The (010) surface of HfSnGe2O8 in Imm2 (9.9 Å film) was studied in HSE06 hybrid DFT, where its ionization energy equals 8.2 eV.
Within r²SCAN+D3(BJ), a nanosheet of ZrTi$_2$Sn$_2$Se$_{10}$ in C2/m, No. 12 (1-layer) is found to have an ionization energy of 5.9 eV.
Within HSE06 hybrid DFT, a (100)-oriented CeCoGeH surface in P4/nmm, No. 129 (film thickness 9.9 Å) is found to have an ionization energy of 3.4 eV.
Within DFT-LDA, a (010)-oriented CuAlSSe surface in Cc, No. 9 (film thickness 7.6 Å) is found to have an ionization energy of 5.7 eV.
Within EV93, a (100)-oriented Pb$_4$SnSSe$_4$ surface in I4/m, No. 87 (film thickness 14.3 Å) is found to have an ionization energy of 3.9 eV.
Within revTPSS, a sheet of PoHgSe2 in C2/m (1 layer) is found to have an ionization energy of 5.4 eV.
Within HISS, the P$_{S}$ defect in a sheet of MoSSe (site fraction 1/12) (remark: doubtful) is found to have an ionization energy of 6.6 eV.
Within DFT-LDA, a nanosheet of silicon phosphide (SiP) in R3m, No. 160 (number of layers: 4) (remark: doubtful) is found to have an ionization energy of 5.5 eV.